compound, symmetry, system, theory, result
trigonal CN2Ta6, "P312, #149", "uniaxial [0001] strain of +2.4%, laterally clamped", LDA, mean nearest-neighbour distance 2.158 Å; minimum first-shell coordination distance d_min of Ta 2.157 Å; longest center-to-vertex distance in the Ta coordination polyhedron 2.165 Å
tetragonal Co2Fe2Ni, "I4mm, #107", applied [110]–[001] shear of +3.6%, PBEsol, mean nearest-neighbour distance 2.361 Å; minimum first-shell coordination distance d_min of Fe 2.366 Å; longest center-to-vertex distance in the Fe coordination polyhedron 2.808 Å
SmSI-type hafnium chloronitride, -, "+2.4% (0001) biaxial strain, out-of-plane dimension fixed", PBE+D3(BJ), mean nearest-neighbour distance 2.339 Å; minimum first-shell coordination distance d_min of Hf 2.128 Å; longest center-to-vertex distance in the Hf coordination polyhedron 2.154 Å
tetragonal CCd2PY, "P4mm, #99", constrained to the Mg2YCP lattice, r²SCAN, mean nearest-neighbour distance 2.323 Å; mean bond length between the Cd site and its 2 nearest neighbours 2.142 Å